triclinic AlGa₅As₄Sb₂ (space group P1, no. 1), neutral vacancy on the Ga sublattice (site 4 of 5), 24-atom cell, from the pure elements
functional: PET-OMat-S (machine-learned potential)
defect formation enthalpy ΔH_f: 2.80 eV

tetragonal Ga₃P₂As (space group I-4m2, no. 119), neutral vacancy on the P sublattice, 30-atom cell, from the pure elements
functional: r²SCAN
remark: doubtful: it includes the strain energy of another functional's geometry
defect formation enthalpy ΔH_f: 3.88 eV